Calculated properties

At the r2SCAN meta-GGA level, As1 La1 Pt1 (I41md, no. 109) shows an optical reflectivity R at 450 nm of 38 %, an optical reflectivity R at 550 nm of 42 %, an optical reflectivity R at 633 nm of 40 % and an optical reflectivity R at 650 nm of 39 %. At the r2SCAN+rVV10 level, Ag2 Se2 Sn1 (C2/c, no. 15) shows an optical reflectivity R at 450 nm of 46 %, an optical reflectivity R at 550 nm of 52 %, an optical reflectivity R at 633 nm of 54 % and an optical reflectivity R at 650 nm of 53 %. At the r2SCAN meta-GGA level, SrIr2In9 (P6/mmm) shows an optical reflectivity R at 450 nm of 60 %, an optical reflectivity R at 550 nm of 62 %, an optical reflectivity R at 633 nm of 62 % and an optical reflectivity R at 650 nm of 63 %. According to r2SCAN meta-GGA, CeCuSi (P63/mmc) has an optical reflectivity R at 450 nm of 37 %, an optical reflectivity R at 550 nm of 47 %, an optical reflectivity R at 633 nm of 49 % and an optical reflectivity R at 650 nm of 50 %. According to r2SCAN meta-GGA, Sc4Rh2PdSn (R-3m) has an optical reflectivity R at 450 nm of 37 %, an optical reflectivity R at 550 nm of 31 %, an optical reflectivity R at 633 nm of 39 % and an optical reflectivity R at 650 nm of 43 %. According to r2SCAN meta-GGA, Ag1 Ca1 Rh1 Y1 (P4mm, no. 99) has an optical reflectivity R at 450 nm of 43 %, an optical reflectivity R at 550 nm of 53 %, an optical reflectivity R at 633 nm of 62 % and an optical reflectivity R at 650 nm of 62 %. According to r2SCAN meta-GGA, Nb1 Sn2 Ti3 (Cmmm, no. 65) has an optical reflectivity R at 450 nm of 48 %, an optical reflectivity R at 550 nm of 54 %, an optical reflectivity R at 633 nm of 56 % and an optical reflectivity R at 650 nm of 57 %. At the r2SCAN meta-GGA level, PdAu5Zn6 (Immm) shows an optical reflectivity R at 450 nm of 55 %, an optical reflectivity R at 550 nm of 65 %, an optical reflectivity R at 633 nm of 86 % and an optical reflectivity R at 650 nm of 88 %. According to r2SCAN meta-GGA, Nb2Ru3Zn (Cmmm) has an optical reflectivity R at 450 nm of 62 %, an optical reflectivity R at 550 nm of 59 %, an optical reflectivity R at 633 nm of 57 % and an optical reflectivity R at 650 nm of 57 %. According to r2SCAN meta-GGA, Ag1 Ga3 La2 (P3m1, no. 156) has an optical reflectivity R at 450 nm of 57 %, an optical reflectivity R at 550 nm of 57 %, an optical reflectivity R at 633 nm of 57 % and an optical reflectivity R at 650 nm of 57 %. At the r2SCAN meta-GGA level, Sc3 Sn1 (I4/mmm, no. 139) shows an optical reflectivity R at 450 nm of 45 %, an optical reflectivity R at 550 nm of 52 %, an optical reflectivity R at 633 nm of 51 % and an optical reflectivity R at 650 nm of 51 %. According to r2SCAN meta-GGA, Ag1 Cu1 Ge2 Sr1 (I-4m2, no. 119) has an optical reflectivity R at 450 nm of 41 %, an optical reflectivity R at 550 nm of 40 %, an optical reflectivity R at 633 nm of 33 % and an optical reflectivity R at 650 nm of 33 %. At the r2SCAN+rVV10 level, Pt1 Rh2 Te6 (P-31m, no. 162) shows an optical reflectivity R at 450 nm of 58 %, an optical reflectivity R at 550 nm of 57 %, an optical reflectivity R at 633 nm of 56 % and an optical reflectivity R at 650 nm of 57 %. According to r2SCAN meta-GGA, DyPd2Ge (Pnma) has an optical reflectivity R at 450 nm of 46 %, an optical reflectivity R at 550 nm of 54 %, an optical reflectivity R at 633 nm of 54 % and an optical reflectivity R at 650 nm of 54 %. At the r2SCAN meta-GGA level, Ag1 Al1 Ni6 (P4/mmm, no. 123) shows an optical reflectivity R at 450 nm of 60 %, an optical reflectivity R at 550 nm of 65 %, an optical reflectivity R at 633 nm of 67 % and an optical reflectivity R at 650 nm of 67 %. At the r2SCAN meta-GGA level, Sc2PtIn (P4/mmm) shows an optical reflectivity R at 450 nm of 41 %, an optical reflectivity R at 550 nm of 46 %, an optical reflectivity R at 633 nm of 50 % and an optical reflectivity R at 650 nm of 51 %. At the r2SCAN+rVV10 level, As2 Ba1 Bi1 (C2/m, no. 12) shows an optical reflectivity R at 450 nm of 43 %, an optical reflectivity R at 550 nm of 46 %, an optical reflectivity R at 633 nm of 45 % and an optical reflectivity R at 650 nm of 44 %. At the r2SCAN meta-GGA level, Ni1 Ru1 Sc1 Sn1 (F-43m, no. 216) shows an optical reflectivity R at 450 nm of 50 %, an optical reflectivity R at 550 nm of 46 %, an optical reflectivity R at 633 nm of 47 % and an optical reflectivity R at 650 nm of 47 %. According to r2SCAN meta-GGA, Dy1 Li3 Sb2 (P-3m1, no. 164) has an optical reflectivity R at 450 nm of 39 %, an optical reflectivity R at 550 nm of 42 %, an optical reflectivity R at 633 nm of 44 % and an optical reflectivity R at 650 nm of 44 %. According to r2SCAN meta-GGA, Ge2 Hf2 Ir1 Rh1 (Pmc21, no. 26) has an optical reflectivity R at 450 nm of 45 %, an optical reflectivity R at 550 nm of 50 %, an optical reflectivity R at 633 nm of 53 % and an optical reflectivity R at 650 nm of 52 %. At the r2SCAN meta-GGA level, Hf2Nb2Al3 (P6/mmm) shows an optical reflectivity R at 450 nm of 56 %, an optical reflectivity R at 550 nm of 63 %, an optical reflectivity R at 633 nm of 62 % and an optical reflectivity R at 650 nm of 62 %. At the r2SCAN meta-GGA level, Ag1 Sr2 Zn3 (Imm2, no. 44) shows an optical reflectivity R at 450 nm of 69 %, an optical reflectivity R at 550 nm of 67 %, an optical reflectivity R at 633 nm of 66 % and an optical reflectivity R at 650 nm of 66 %. At the r2SCAN meta-GGA level, Cu2 Se3 Y1 (C2/m, no. 12) shows an optical reflectivity R at 450 nm of 28 %, an optical reflectivity R at 550 nm of 23 %, an optical reflectivity R at 633 nm of 17 % and an optical reflectivity R at 650 nm of 16 %. According to r2SCAN+rVV10, Nd2 Te5 (Cmcm, no. 63) has an optical reflectivity R at 450 nm of 34 %, an optical reflectivity R at 550 nm of 25 %, an optical reflectivity R at 633 nm of 52 % and an optical reflectivity R at 650 nm of 55 %.